proton bound to O at the 180° domain wall on (11-20) in R3c LiNbO3, the Y wall, charge +1, defect at (0.25, 0.625, 0.875) of the non-polar parent's rhombohedral cell, one defect per 82 Å² of wall / r2SCAN on r2SCAN+rVV10 geometries (remark: not checked against measurements; the defect changes its form as the wall passes; uncorrected for its images' field, which can attract the wall) / barrier to the wall stepping through the defect in the more favorable direction 0.104 eV / barrier to the wall stepping through the defect in the less favorable direction 0.149 eV / overall energy barrier for the domain wall to pass the defect, easier direction 0.600 eV / maximum cumulative energy rise as the domain wall passes the defect, harder direction 0.633 eV
silicon dangling bond with three oxygen back bonds near the interface between SiO2 and Si(001) (model 3), 3.6 Å into the amorphous SiO2 from interface 2, total charge +1, reaction: Si-H + H on an anion → bare Si + H2 / HISS + transition-state theory with a kT/h prefactor (remark: one path at one site in one model; the same calculation in HSE06 missed its lab check) / log10(kf/s⁻¹) with zero-point energy correction at 125 °C 4.0 / log10(kf/s⁻¹) with zero-point energy correction at 400 °C 7.9 / log10(k_reverse [s⁻¹]) at 125 °C, incl. ZPE 7.4 / log10(k_reverse [s⁻¹]) at 400 °C, incl. ZPE 9.9
gas-phase reaction TiF4(NHMe2) → TiF4 + HNMe2 / CCSD(T)//PBE0-D3(BJ) (remark: not checked against measurements) / DH_298 (bond dissociation enthalpy) 102.7 kJ/mol
amorphous HfO2 with 6.7 OH per 100 Å² of surface, reaction HfCl4 → HfCl3* + Cl* at a full inhibitor layer of trimethoxy(propyl)silane (bound by Si(nPr)(OMe)3 + H* → SiC5H13O2* + CH4O; 2.5 per nm²), 1.19 nm² cell / rev-vdW-DF2//r2SCAN+rVV10 (remark: not checked against measurements; from a constrained structure, not a true saddle; one patch of a glass that a learned potential made; the top may be a constrained point on the way into the layer) / ΔE‡ relative to the separated reactants -0.20 eV / increase in TS energy caused by the inhibitor, relative to the uninhibited surface, each at its best site 1.56 eV
α-quartz SiO2 (space group P3221), N on O's site next to P on Si's site, charge +1, spin 1/2, about C1 symmetry, nucleus: P with 3 O at 1.53 Å and 1 N at 1.62 Å, part of the defect, 1.62 Å from the atom with the most spin / PBEsol on HSE06 geometries (remark: the isotropic part lacks core polarization; in a test radical the isotropic part was over 25% off the all-electron value) / ³¹P isotropic hyperfine interaction a_iso -84.2 MHz / ³¹P anisotropic hyperfine coupling constant b (A∥ = a + 2b) 2.04 MHz
breakdown of CH2C already adsorbed on molybdenum (111) into CH2* and adsorbed C / optB88-vdW//rev-vdW-DF2 (remark: the same calculation in rev-vdW-DF2 missed its lab check) / transition-state energy relative to the adsorbed reactant 0.93 eV
reaction CH3C* + O* → CH2C* + OH* on the Pt(111) surface / r2SCAN+rVV10//rev-vdW-DF2 (remark: the same calculation in rev-vdW-DF2 missed its lab check) / barrier height from the separately adsorbed reactants 1.61 eV
RuSi (space group Pm-3m), point defect O_i, most stable site, O next to 2 Si / r2SCAN / lowest of the three local vibrational mode energies of O (host atoms fixed) 27 meV / second-lowest of the three local vibrational mode energies of O (host atoms fixed) 29 meV / energy of the highest of the three local vibrational modes of O in a frozen host lattice 84 meV
the reaction NH3* + Br* → NH2* + HBr* on Al-terminated γ-TiAl(110) / optB88-vdW//rev-vdW-DF2 (remark: the same calculation in rev-vdW-DF2 missed its lab check; a lower minimum lies just before the saddle) / barrier height from the separately adsorbed reactants 1.48 eV
gas-phase reaction TaBr5 + H2 → TaHBr4 + HBr / ωB97M-V//PBE0-D3(BJ) (remark: not checked against measurements) / ΔH^‡ at 298 K for one step, referenced to isolated reactants 105.1 kJ/mol / single-step activation free energy from separated reactants at 298 K and 1 bar 139 kJ/mol / single-step activation free energy from separated reactants at 500 K and 1 bar 164 kJ/mol / single-step activation free energy from separated reactants at 700 K and 1 bar 190 kJ/mol
Pd at the Cu(111)/α-quartz SiO2(0001) coincidence interface with O-terminated SiO2, substituting for Cu 1.1 Å from the interface plane, one solute atom per 0.66 nm², matched at 4:1 surface cells, rotated by 0°, SiO2 strained by 2.8% and 2.8% / r2SCAN (remark: not checked against measurements; an idealized interface, with no sites tried inside the SiO2) / segregation energy relative to a substitutional site in bulk Cu (negative = favorable segregation) 0.08 eV
wet-etch step in which HBr in water breaks the Ge-S bond of the GeS2 cluster model GeH2(OH)-SGeH3, 3 further explicit waters, etchant at 1 mol/L, its parts already together, direct path with no adduct / ωB97M-V/C-PCM//B3LYP-D4 (remark: this method missed its lab check) / Δ‡G at 25 °C (greatest increase from the reactants or any preceding local minimum) 75.6 kJ/mol / log10 of the pseudo-first-order Eyring rate constant per bond in s⁻¹ at 25 °C and 1 mol/L preassociated etchant -0.5
wz-AlN with a cation-site Lu concentration of 41.7%, stress-free, one quasi-random Al28Lu20N48 cell / r2SCAN+rVV10 / ρ 6.759 g/cm3 / effective frequency of polar phonons polarized perpendicular to c 560 1/cm / effective IR-active phonon frequency for E ∥ c 467 1/cm
initially clean AlN(10-10) with 6.5 adsorbed HCl molecules per nm², removal of one surface atom as NH3(g), 0.93 nm² cell / HSE06//r2SCAN+rVV10 (remark: not checked against measurements; an upper bound) / E_removal (easiest site found, any ligands from the surface) 4.56 eV
HF adsorbed at 0.5 nm⁻² on hydroxylated bixbyite Y2O3(111) bearing 3.1 bridge-bonded OH per nm², reaction HF(g) → HF(surface, split or whole), 1.94 nm² cell / r2SCAN+rVV10 (remark: not checked against measurements) / mean ΔE_rxn from zero up to this coverage -2.45 eV
anatase TiO2(101), initially without adsorbates, modified by swapping 3.4 O per square nanometre for 2 Cl apiece, reaction O(surface) + 2 HCl(g) → 2 Cl(surface) + H2O(g), 1.16 nm² cell / r2SCAN+rVV10 (remark: not checked against measurements) / mean ΔE_rxn from zero up to this coverage -0.93 eV / mean ΔE_rxn from 2.6 nm⁻² up to this coverage -0.56 eV
gaseous Sb(NEtMe)3 / PBE0-D3(BJ) / shortest Sb-N bond length (center to ligand) 2.021 angstrom / d_max(Sb-N), center to ligand 2.042 angstrom / q(Sb) of the central atom, IAO 1.10 e / atoms-in-molecules (AIM) charge of the central Sb atom 1.61 e
bixbyite In2O3 (space group Ia-3), Pd on In's site, S6-symmetric In site, charge +1, no free-carrier scattering, 1e20 defects/cm³ / PBEsol (partly with r2SCAN force constants) + T-matrix and Boltzmann transport (remark: the same calculation in r2SCAN missed its lab check on dopants that give free carriers) / average inverse relaxation time for phonon-defect scattering at 0.5 THz (mass term only) 9.1e-05 ns⁻¹ / average inverse relaxation time for phonon-defect scattering at 1 THz (mass term only) 0.0015 ns⁻¹ / average inverse relaxation time for phonon-defect scattering at 1.5 THz (mass term only) 0.0084 ns⁻¹ / average inverse relaxation time for phonon-defect scattering at 2 THz (mass term only) 0.033 ns⁻¹ / average inverse relaxation time for phonon-defect scattering at 3 THz (mass term only) 0.61 ns⁻¹ / average inverse relaxation time for phonon-defect scattering at 4 THz (mass term only) 0.60 ns⁻¹
gas-phase dissociation GeMe3(OAc)⁺ → GeMe3⁺ + OAc / ωB97M-V//ωB97X-D3(BJ) (remark: not checked against measurements) / fragmentation energy at 0 K 1.95 eV
alpha-P2W, r2SCAN structure, axes b < c < a / r2SCAN+SOC + Boltzmann transport with a constant mean free path (remark: the same calculation in r2SCAN missed its lab check; a component's sign depends on the scattering that is assumed; so anisotropic that a polycrystal's value can lie far from the mean) / low-field ordinary Hall constant at 295 K, averaged over field directions (positive if hole-like) -4.52 ×10⁻¹⁰ m³/C
zinc blende GaN with Zn on 16.7% of the cation sites and Nb on 8.33% of the cation sites, stress-free, one quasi-random Ga36Zn8Nb4N48 cell / r2SCAN (remark: not checked against measurements) / relative energy (wurtzite phase = 0) 61.0 meV per formula unit
loss of one H atom from adsorbed CCHCHCCHO to the Rh(211) surface, leaving CCHCHCCO* and H* / RPBE//rev-vdW-DF2 (remark: not checked against measurements) / ΔrE for separately adsorbed species -0.14 eV
(Ca, Ta)-codoped w-AlN with Ca on 8.33% and Ta on 4.17% of cation sites, stress-free, one quasi-random Al42Ca4Ta2N48 cell, single domain / PBEsol (remark: not checked against measurements) / elastic stiffness constant C11 318 GPa / elastic stiffness constant C12 131 GPa / elastic stiffness constant C13 115 GPa / elastic stiffness constant C33 276 GPa / elastic stiffness constant C44 95 GPa
SiH2Cl(ads) → SiHCl(ads) + H(ads) on NiSi(111) with mixed Ni/Si termination / rev-vdW-DF2 (remark: not checked against measurements) / ΔrE for separately adsorbed species -0.50 eV